DFT results

Crystal, Symmetry, System, Method, Remark, Result
tetragonal Ga3PAs2, #119, -, DFT-PBEsol, -, Debye temperature derived from elastic moduli 361.6 K
TiNbRh2Cu, Ama2, -, DFT (r2SCAN), -, DOS near EF (about ±0.4 eV) 0.708 states/eV per atom
Hf3TaS2Se4Te2, P3m1, -, r2SCAN+D3(BJ), doubtful, c-axis length 52.57 Å
Mg2Pt2ZnIn, P-4m2, at 8 GPa, DFT (LDA), -, DOS near EF (about ±0.2 eV) 0.396 states/eV per atom